First-principles data

Q: What does DFT (r2SCAN) give for rhombohedral Y2CS (R-3m, No. 166)?
A: The B/G is 1.37, the compressional wave velocity is 6.70 km/s, the shear wave velocity is 4.08 km/s, the mean acoustic wave velocity is 4.51 km/s, the θ_D is 502 K and the glass limit of κ_lat is 1.2 W m⁻¹ K⁻¹.

Q: What does DFT (r2SCAN) give for orthorhombic strontium zinc oxide (SrZn2O3) (Immm, No. 71)?
A: The B/G is 2.21, the compressional wave velocity is 5.99 km/s, the shear wave velocity is 3.18 km/s, the mean acoustic wave velocity is 3.55 km/s, the θ_D is 458 K and the glass limit of κ_lat is 1.3 W m⁻¹ K⁻¹.